| compound | system | theory | remark | quadrupole coupling C_Q of ¹⁷O [MHz] |
|---|---|---|---|---|
| a-InGaZnO4 | O atom (bonded to 2 In and 1 Ga at 1.80 to 2.13 Å), quenched sample no. 5, free of defects | LAK on r²SCAN geometries | such values missed their lab check; a learned potential made the glass; the sign means little, as η is near 1 | -4.24 |